DFT results

Within r2SCAN meta-GGA, Au2AgNb [No. 123] is found to have an interband contribution to ε_2 at 3 eV of 10 and an interband contribution to ε_2 at 5 eV of 8.1. Within r2SCAN meta-GGA, ZnRh9Ta2 [No. 123] is found to have an interband contribution to ε_2 at 0.5 eV of 70, an interband contribution to ε_2 at 0.75 eV of 54, an interband contribution to ε_2 at 1 eV of 55, an interband contribution to ε_2 at 1.25 eV of 56, an interband contribution to ε_2 at 1.5 eV of 41 and an interband contribution to ε_2 at 2 eV of 34. Within r2SCAN meta-GGA, MoRu3 [Pmm2] is found to have an interband contribution to ε_2 at 0.5 eV of 127, an interband contribution to ε_2 at 0.75 eV of 62, an interband contribution to ε_2 at 1 eV of 58, an interband contribution to ε_2 at 1.25 eV of 49, an interband contribution to ε_2 at 1.5 eV of 46 and an interband contribution to ε_2 at 2 eV of 43. Within r2SCAN meta-GGA, Ru6NbSc5 [No. 71] is found to have an interband contribution to ε_2 at 0.5 eV of 41, an interband contribution to ε_2 at 0.75 eV of 21, an interband contribution to ε_2 at 1 eV of 8.1, an interband contribution to ε_2 at 1.25 eV of 5.6, an interband contribution to ε_2 at 1.5 eV of 12 and an interband contribution to ε_2 at 2 eV of 18. ZrSiAs2 [No. 6] was studied in r2SCAN meta-GGA, where its interband contribution to ε_2 at 0.5 eV equals 21, its interband contribution to ε_2 at 0.75 eV equals 19, its interband contribution to ε_2 at 1 eV equals 18, its interband contribution to ε_2 at 1.25 eV equals 19, its interband contribution to ε_2 at 1.5 eV equals 18 and its interband contribution to ε_2 at 2 eV equals 17. Within r2SCAN meta-GGA, ZnAu2Cu [No. 139] is found to have an interband contribution to ε_2 at 0.5 eV of 28, an interband contribution to ε_2 at 0.75 eV of 15, an interband contribution to ε_2 at 1 eV of 4.6, an interband contribution to ε_2 at 1.25 eV of 2.1, an interband contribution to ε_2 at 1.5 eV of 1.2 and an interband contribution to ε_2 at 2 eV of 0.84. Within r2SCAN meta-GGA, Ba2PdPt [P21/m] is found to have an interband contribution to ε_2 at 0.5 eV of 27, an interband contribution to ε_2 at 0.75 eV of 22, an interband contribution to ε_2 at 1 eV of 21, an interband contribution to ε_2 at 1.25 eV of 20, an interband contribution to ε_2 at 1.5 eV of 16 and an interband contribution to ε_2 at 2 eV of 11. SrMg5Au2 [Immm] was studied in r2SCAN meta-GGA, where its interband contribution to ε_2 at 0.5 eV equals 90, its interband contribution to ε_2 at 0.75 eV equals 50, its interband contribution to ε_2 at 1 eV equals 30, its interband contribution to ε_2 at 1.25 eV equals 20, its interband contribution to ε_2 at 1.5 eV equals 16 and its interband contribution to ε_2 at 2 eV equals 12. Within r2SCAN meta-GGA, Cu2Rh2La3Ge4 [No. 71] is found to have an interband contribution to ε_2 at 0.5 eV of 43, an interband contribution to ε_2 at 0.75 eV of 27, an interband contribution to ε_2 at 1 eV of 30, an interband contribution to ε_2 at 1.25 eV of 19, an interband contribution to ε_2 at 1.5 eV of 17 and an interband contribution to ε_2 at 2 eV of 14. PrGa [Cmcm] was studied in r2SCAN meta-GGA, where its interband contribution to ε_2 at 0.5 eV equals 32, its interband contribution to ε_2 at 0.75 eV equals 29, its interband contribution to ε_2 at 1 eV equals 27, its interband contribution to ε_2 at 1.25 eV equals 20, its interband contribution to ε_2 at 1.5 eV equals 15 and its interband contribution to ε_2 at 2 eV equals 14. YRu2Sb2 [I4/mmm] was studied in r2SCAN meta-GGA, where its interband contribution to ε_2 at 3 eV equals 10 and its interband contribution to ε_2 at 5 eV equals 7.6. Au5Ca6Sb [No. 71] was studied in r2SCAN meta-GGA, where its interband contribution to ε_2 at 3 eV equals 7.6 and its interband contribution to ε_2 at 5 eV equals 5.1. Within r2SCAN+rVV10, AlIrCaSr [No. 160] is found to have an interband contribution to ε_2 at 0.5 eV of 78, an interband contribution to ε_2 at 0.75 eV of 48, an interband contribution to ε_2 at 1 eV of 16, an interband contribution to ε_2 at 1.25 eV of 8.6, an interband contribution to ε_2 at 1.5 eV of 5.4 and an interband contribution to ε_2 at 2 eV of 11. Within r2SCAN meta-GGA, GaAgAu2 [No. 123] is found to have an interband contribution to ε_2 at 3 eV of 5.6 and an interband contribution to ε_2 at 5 eV of 4.4. PtFe3 [No. 63] was studied in r2SCAN meta-GGA, where its interband contribution to ε_2 at 0.5 eV equals 73, its interband contribution to ε_2 at 0.75 eV equals 51, its interband contribution to ε_2 at 1 eV equals 37, its interband contribution to ε_2 at 1.25 eV equals 29, its interband contribution to ε_2 at 1.5 eV equals 22 and its interband contribution to ε_2 at 2 eV equals 18. Within r2SCAN meta-GGA, Rh5Zr3 [No. 63] is found to have an interband contribution to ε_2 at 0.5 eV of 69, an interband contribution to ε_2 at 0.75 eV of 51, an interband contribution to ε_2 at 1 eV of 38, an interband contribution to ε_2 at 1.25 eV of 40, an interband contribution to ε_2 at 1.5 eV of 33 and an interband contribution to ε_2 at 2 eV of 24.